{"formula": "Pd5Ni5Ta2", "sg": "No. 47", "xc": "r²SCAN", "formation energy [eV/atom]": -0.24}
{"formula": "Ag3Pt", "sg": "No. 139", "xc": "GGA-PBEsol", "formation energy [eV/atom]": 0.02}
{"formula": "Pt3Fe", "sg": "No. 166", "xc": "MACE-MPA-0 (machine-learned potential)", "shear modulus (Hill average) [GPa]": 75.56, "Young's modulus (Hill average) [GPa]": 205.7, "elastic constant C11 [GPa]": 374.1, "elastic constant C12 [GPa]": 199.2, "elastic constant C13 [GPa]": 168.8, "elastic constant C33 [GPa]": 397.3}
{"formula": "Sn8Co", "sg": "No. 189", "xc": "r²SCAN", "theoretical band gap [eV]": 0.00}
{"formula": "Ti3YN4", "sg": "No. 194", "xc": "MACE-MPA-0 (machine-learned potential)", "elastic constant C44 [GPa]": 157.7, "Poisson's ratio (Hill average)": 0.236, "longitudinal speed of sound in a polycrystal [km/s]": 8.805, "transverse speed of sound in a polycrystal [km/s]": 5.176, "elastic Debye temperature [K]": 777.5}
{"formula": "In2Ga2BAs5", "sg": "Cm", "case": "+1% uniaxial strain along [100]", "xc": "r²SCAN", "energy relative to the unstrained cell [meV/atom]": 0.912, "uniaxial stress, positive in tension [GPa]": 1.308}
{"formula": "ZrV2MgO6", "sg": "No. 146", "case": "↑↓↑↓ spin stacking of (10-10) planes", "xc": "HSE12", "theoretical band gap [eV]": 3.66}
{"formula": "Hg3SeTe2", "sg": "Cm", "case": "Imm2 order", "xc": "SCAN+rVV10", "remark": "doubtful: it includes the strain energy of another functional's geometry", "energy relative to the Cc order [meV/atom]": 0.534}
{"formula": "C15 Co2Ta", "sg": "No. 227", "xc": "GGA-PBEsol", "magnetic moment [μB/atom]": 0.20}
{"formula": "B2 NiMn", "sg": "Pm-3m", "case": "+1% biaxial strain in the (001) plane", "xc": "HSE", "magnetic moment [μB/atom]": 2.50}
{"formula": "Pt8Pd2CoMn", "sg": "No. 107", "xc": "GGA-PBEsol", "theoretical band gap [eV]": 0.00}
{"formula": "Pb5Mg2S5Se2", "sg": "No. 8", "case": "-3% strain along the [010] axis, no transverse cell relaxation", "xc": "r²SCAN", "electron effective mass [m_e]": 0.26}